First-principles data

According to DFT (PBEsol), Ag-site Cd in silver arsenate (Ag3AsO4) in R3c, No. 161 (1 in 12) has a calculated gap between filled and empty levels of 0.000 eV. According to r2SCAN meta-GGA, Br substituting for Se (site 2 of 2) in Pb8S3Se4Te in P4/mmm (1 in 8) has a calculated gap between filled and empty levels of 0.000 eV and a calculated widest gap near the Fermi level of 0.217 eV. At the HSE06 hybrid DFT level, a neutral P monovacancy (next to 3 Al and 1 In) in InAlPSb in R3m, No. 160 (32-atom cell) shows a calculated gap between filled and empty levels of 0.000 eV. At the r2SCAN+D3(BJ)-ATM level, Zn-site Au (site 2 of 2) in Zn3Ta2O8 in C2/c, No. 15 (1 in 6) shows a calculated gap between filled and empty levels of 0.707 eV. According to HSE06 hybrid DFT, a neutral Ga monovacancy (site 2 of 6) in Ga6PAs2Sb3 in P1, No. 1 (24-atom cell) has a calculated gap between filled and empty levels of 0.000 eV. According to DFT (PBEsol), Te-site Cl (site 2 of 5) in Hg7Se2Te5 in P1, No. 1 (1 in 10) has a calculated gap between filled and empty levels of 0.000 eV. According to HSE12, a neutral Si vacancy (site 3 of 5) in SnSi3 in P-4m2 (24-atom cell) has a calculated gap between filled and empty levels of 0.000 eV and a largest spin moment on one atom of 0.000 μB. At the HSE06 hybrid DFT level, Se-site Nb (site 2 of 2) in ε-indium monoselenide in P-6m2, No. 187 (1 in 16) shows a calculated gap between filled and empty levels of 0.176 eV. At the HSE06 hybrid DFT level, a neutral native F interstitial in sodium hexafluorostannate (Na2SnF6) in P42/mnm, No. 136 (36-atom cell) shows a calculated gap between filled and empty levels of 4.246 eV, a net spin moment of the cell of 1 μB and a largest spin moment on one atom of 0.673 μB. At the HSE06 hybrid DFT level, Sb-site Bi in InGaAsSb in P2221, No. 17 (1 in 8) shows a calculated gap between filled and empty levels of 0.039 eV. According to TM, a neutral As vacancy (7-fold site) in HfZrTiPdNi3As4 in P1 (33-atom cell) has a calculated gap between filled and empty levels of 0.000 eV. At the HSE06 hybrid DFT level, In-site Hg in In2Ga3As4Sb in F222, No. 22 (1 in 6) shows a calculated gap between filled and empty levels of 0.000 eV. According to r2SCAN+rVV10, a neutral P vacancy (site 2 of 3) in In2PSb in Pm (24-atom cell) has a calculated gap between filled and empty levels of 0.000 eV. According to optPBE-vdW, a neutral Ru-on-La antisite defect (4-fold site) in La5Ru3Ga2 in I213, No. 199 (40-atom cell) has a calculated gap between filled and empty levels of 0.000 eV. At the r2SCAN+rVV10 level, substitutional Au in hexagonal diamond silicon in P63/mmc, No. 194 (1 in 48) shows a calculated gap between filled and empty levels of 0.000 eV. According to DFT-LDA, Cd substituting for Bi (site 1 of 2) in Bi2InSb3Te9 in P3m1 (1 in 6) has a calculated gap between filled and empty levels of 0.000 eV. At the HSE06 hybrid DFT level, Ge-site Si (site 3 of 3) in ordered Sn0.5Ge0.5 in P-6m2, No. 187 (4.17% Si) shows a calculated gap between filled and empty levels of 0.000 eV. According to HSE06 hybrid DFT, a neutral Ge vacancy in GeSi6 in R-3m (42-atom cell) (remark: doubtful: a label or description may not fit the structure that was computed) has a calculated gap between filled and empty levels of 0.000 eV. At the DFT (PBEsol) level, a neutral As monovacancy in Rb2GeAs2 in Ibam, No. 72 (30-atom cell) shows a calculated gap between filled and empty levels of 0.136 eV. According to r2SCAN+D3(BJ)-ATM, CuGe2As3 in Cc, No. 9 has a calculated gap between filled and empty levels of 0.000 eV. According to DFT (PBEsol), Ge substituting for Sb in La3Cu3Sb4 in I-43d (6.25% Ge) has a calculated gap between filled and empty levels of 0.000 eV. According to r2SCAN+rVV10, Ga-site Si in InMn2GaO6 in R3, No. 146 (1 in 4) has a calculated gap between filled and empty levels of 0.000 eV. At the r2SCAN+D3(BJ)-ATM level, F-site O in Fr2RbLuF6 in Fm-3m, No. 225 (1 in 18) shows a calculated gap between filled and empty levels of 1.779 eV. According to B3PW91, CdRhF6 in R-3 has a calculated gap between filled and empty levels of 2.304 eV and a largest spin moment on one atom of 0.776 μB.